{"formula": "α-V3S", "xc": "r2SCAN+D3(BJ)-ATM", "formation energy per atom [eV/atom]": -0.68}
{"formula": "Ni-Al-Pb compound NiAlPb", "sg": "F-43m, no. 216", "xc": "MACE-MPA-0 (machine-learned potential)", "formation energy per atom [eV/atom]": -0.05}
{"formula": "HgMg5Se4Te2", "sg": "P3m1, no. 156", "xc": "r²SCAN", "single-crystal elastic constant C33 [GPa]": 73.07, "single-crystal elastic constant C44 [GPa]": 13.27, "ν_VRH": 0.348, "longitudinal sound velocity vl (polycrystalline) [km s⁻¹]": 3.920, "transverse acoustic velocity vT in polycrystalline form [km s⁻¹]": 1.891, "Debye temperature from elastic wave velocities [K]": 205.8}
{"formula": "V-Cr compound V3Cr5", "sg": "P4/mmm, no. 123", "xc": "rSCAN", "mean density of states in a window of roughly ±0.2 eV centred on EF [states/eV per atom]": 0.604}
{"formula": "VMoS2Se2", "sg": "C2/m", "xc": "rev-vdW-DF2", "formation energy per atom [eV/atom]": -0.75}
{"formula": "Au4Ga3Pb3", "sg": "P3m1", "xc": "revTPSS", "mean density of states in a window of roughly ±0.2 eV centred on EF [states/eV per atom]": 0.348}
{"formula": "Ga2CS", "sg": "I-42d, no. 122", "case": "using the Al2CS cell parameters", "xc": "GGA-PBEsol", "bulk modulus K [GPa]": 128}
{"formula": "NbW2Ge2Si4", "sg": "Fmm2, no. 42", "xc": "r²SCAN", "mean atomic volume [Å3/atom]": 14.3}
{"formula": "Ir-Ni compound Ir2Ni", "sg": "Pnma, no. 62", "xc": "GGA-PBEsol", "mean density of states in a window of roughly ±0.4 eV centred on EF [states/eV per atom]": 1.357}
{"formula": "tin(II) oxide", "sg": "Pmn2_1, no. 31", "xc": "rev-vdW-DF2", "bulk modulus K [GPa]": 20, "measured": "SnO (P4/nmm): bulk modulus = 35 GPa"}
{"formula": "aluminum gallium telluride AlGaTe2", "sg": "Cm, no. 8", "case": "-3% (001) biaxial strain", "xc": "LDA", "theoretical band gap [eV]": 0.85}
{"formula": "titanium zirconium bismuth phosphide Ti3ZrBi2P2", "sg": "P3m1, no. 156", "case": "ordered, space group P3m1, 27% unlike pairs", "xc": "WC", "theoretical band gap [eV]": 0.00}